Simulation summary

rutile (titanium(IV) oxide), vacant oxygen site (VO), charge +1, spin 1/2, about Cs symmetry, nucleus: Ti with 5 O at 1.75 to 1.98 Å, 2.84 Å from the atom with the most spin / hybrid DFT (HSE06) (remark: the defect's images may have set the spin's place; its structure isn't quite that of the measured centre) / Voronoi spin population of the atom: 0.061 electrons / site-projected net spin of s character (PAW sphere): 0.002 electrons / d-projected spin magnetization within the atom's PAW sphere: 0.058 electrons
α-quartz SiO2 (space group P3221), Mg on Si's site, charge -1, spin 1/2, about C1 symmetry, nucleus: Si with 4 O at 1.57 to 1.64 Å, 3.99 Å from the atom with the most spin / DD-PBE0 on HSE06 geometries (remark: HSE06, which gave the structure, may spread the hole too far) / Voronoi spin population of the atom: 0.000 electrons
c-elemental silicon, substitutional indium atom next to interstitial silicon (In_Si–Si_i), charge 0, spin 1/2, about Cs symmetry, nucleus: Si with 5 Si at 2.33 to 2.56 Å, 2.56 Å from the atom with the most spin, mean of 2 alike / PBEsol on HSE06 geometries (remark: probably depends on the cell's size) / Voronoi spin population of the atom: 0.023 electrons
β-Si3N4 (space group P63/m), S on N's site, charge -2, spin 1/2, on the N site with 3 Si at a mean 1.74 Å, about C1 symmetry, nucleus: Si with 3 N at 1.80 to 1.87 Å, 1 S at 2.22 Å and 1 Si at 2.44 Å, 2.87 Å from the atom with the most spin / PBEsol on HSE06 geometries (remark: this charge is never the stable one) / Voronoi spin population of the atom: 0.119 electrons
θ-aluminum(III) oxide, fluorine incorporated on the oxygen sublattice (FO), charge 0, spin 1/2, on the O site with 3 Al at a mean 1.79 Å, about Cs symmetry, nucleus: Al with 6 O at 1.84 to 2.01 Å, 3.23 Å from the atom with the most spin, mean of 2 alike / DD-PBE0 on HSE06 geometries (remark: this charge is never the stable one) / Voronoi spin population of the atom: 0.006 electrons
HfO2 (space group Pca21), C on O's site, charge +1, spin 1/2, on the O site with 4 Hf at a mean 2.18 Å, about C1 symmetry, nucleus: Hf with 6 O at 2.05 to 2.25 Å and 1 C at 2.36 Å, 2.36 Å from the atom with the most spin / hybrid DFT (HSE06) (remark: the electron may be partly the host's own) / Voronoi spin population of the atom: 0.054 electrons / site-projected net spin of s character (PAW sphere): 0.002 electrons / p contribution to the site's PAW-sphere spin magnetisation: 0.004 electrons / d-projected spin magnetization within the atom's PAW sphere: 0.039 electrons
3C-carborundum (space group F-43m, no. 216), oxygen incorporated on the carbon sublattice next to a vacant silicon site (OC–VSi), 3C polytype, charge +1, spin 3/2, about C3v symmetry, nucleus: Si with 4 C at 1.88 to 1.89 Å, 4.6 Å from the atom with the most spin, mean of 3 alike / r2SCAN on HSE06 geometries (remark: a state with opposed spins is lower; not HSE06's ground state) / Voronoi spin population of the atom: 0.007 electrons
cubic gallium monoarsenide, vacant arsenic site (VAs), charge 0, spin 1/2, about Cs symmetry, nucleus: Ga with 3 As at 2.48 to 2.49 Å, with the most spin / DD-PBE0 on HSE06 geometries (remark: this charge is never the stable one) / Voronoi spin population of the atom: 0.368 electrons
diamond-cubic germanium (space group Fd-3m, no. 227), vacancy (VGe), at the measured lattice, charge -1, spin 1/2, about Cs symmetry, nucleus: Ge with 3 Ge at 2.48 to 2.57 Å, 3.49 Å from the atom with the most spin, mean of 2 alike / DD-PBE0 on HSE06 geometries (remark: probably depends on the cell's size; sensitive to the k-mesh) / Voronoi spin population of the atom: 0.031 electrons
HfZrO4 (space group Pc), Al on Zr's site next to a vacancy of O, polar orthorhombic phase, Hf and Zr in alternate (001) planes, charge +2, spin 1/2, on the O site with 2 Hf and 2 Zr at a mean 2.19 Å, about C1 symmetry, nucleus: Hf with 6 O at 2.00 to 2.21 Å, 3.26 Å from the atom with the most spin / PBEsol on HSE06 geometries / Voronoi spin population of the atom: -0.004 electrons
cubic carbon (space group Fd-3m, no. 227), hydrogen interstitial (H_i), charge 0, spin 1/2, about D3d symmetry, nucleus: C with 1 H at 1.13 Å and 3 C at 1.48 to 1.49 Å, with the most spin, mean of 2 alike / r2SCAN on HSE06 geometries / Voronoi spin population of the atom: 0.338 electrons
Si2N2O (space group Cmc21), Fe on Si's site, charge -1, spin 5/2, about C1 symmetry, nucleus: Si with 1 O at 1.63 Å and 3 N at 1.67 to 1.74 Å, 2.99 Å from the atom with the most spin / DD-PBE0 on HSE06 geometries / Voronoi spin population of the atom: 0.014 electrons
zincblende GeSi, vacant germanium site next to a fluorine interstitial (Va_Ge–F_i), an ordered alloy, charge -1, spin 1, about Cs symmetry, nucleus: F with 1 Si at 1.63 Å, part of the defect, 2.84 Å from the atom with the most spin / DD-PBE0 on HSE06 geometries / Voronoi spin population of the atom: 0.046 electrons